Computed values

PET-OMat-S+D3(BJ) (machine-learned potential) predicts that MgTiRhAl (space group F-43m) has a ΔH_f of -0.58 eV per atom.
DFT-LDA predicts that Hf4AuSnN2 (space group P-6m2) (remark: doubtful: it includes the strain energy of another functional's geometry) has a ΔH_f of -1.30 eV per atom.
r²SCAN+D3(BJ)-ATM predicts that MgCd2Zn3S6 (space group P3m1) (remark: doubtful: it includes the strain energy of another functional's geometry) has a ΔH_f of -1.06 eV per atom.
DFT (r2SCAN) gives ordered PbSe0.2Te0.8 (space group R3m) a ΔH_f of -0.36 eV per atom.
r²SCAN+SOC predicts that ZrSc7Sb4 (space group I-42m) has a ΔH_f of -0.90 eV per atom.
DFT (r2SCAN) predicts that MgCaPt2Al2 (space group P-3m1) has a ΔH_f of -0.95 eV per atom.
vdW-DF2 gives Al4NP2As (space group Pmm2) a ΔH_f of -0.87 eV per atom.
DFT (PBEsol) predicts that Ba2CdWO6 (space group I4/m) has a ΔH_f of -2.47 eV per atom.
DFT (PBEsol) predicts that Ti2Nb4N3 (space group Cm) has a ΔH_f of -1.22 eV per atom.
DFT (PBEsol) predicts that Ni3V2O8 (space group Cmce) has a ΔH_f of -1.63 eV per atom.
rVV10 predicts that NSe2O (space group P-1) has a ΔH_f of 0.21 eV per atom.
r²SCAN+SOC gives Mg3Pt2ZnGa3 (space group P-62m) a ΔH_f of -0.53 eV per atom.
TM predicts that In2SSe2 (space group Cm) has a ΔH_f of -0.54 eV per atom.
SCAN predicts that Ba2ScAsS6 (space group Fm-3m) (remark: doubtful: it includes the strain energy of another functional's geometry) has a ΔH_f of -1.42 eV per atom.
rev-vdW-DF2 gives ordered Hf0.5Zr0.5Hg (space group P4mm) a ΔH_f of -0.08 eV per atom.
OFR2 predicts that Li2PbGeS4 (space group I-42m) has a ΔH_f of -0.90 eV per atom.
MACE-MPA-0 (machine-learned potential) predicts that Ca2HfVN4 (space group P2/m) has a ΔH_f of -1.31 eV per atom.
hybrid DFT (HSE06) gives CaAs2 (space group Cmcm) (remark: doubtful: it includes the strain energy of another functional's geometry) a ΔH_f of -0.74 eV per atom.
DFT-LDA gives Zr3MoRh2 (space group P4/mmm) (remark: doubtful: it includes the strain energy of another functional's geometry) a ΔH_f of -0.55 eV per atom.
hybrid DFT (HSE06) gives Sc2Ga (space group I4/mmm) a ΔH_f of -0.45 eV per atom.
rVV10 gives Ti3S3Se2Te (space group Cm) a ΔH_f of -1.19 eV per atom.
DFT (PBEsol) gives antifluorite Mg2Ge (space group Fm-3m) a ΔH_f of -0.29 eV per atom. Measurements on it find a formation enthalpy of -115.2 kJ/mol, or -0.398 eV/atom (cubic, 298 K).
DFT (PBEsol) predicts that Zr2InN (space group R-3m) has a ΔH_f of -1.19 eV per atom.
MS-PBEl gives TaRhPb (space group F-43m) a ΔH_f of -0.14 eV per atom.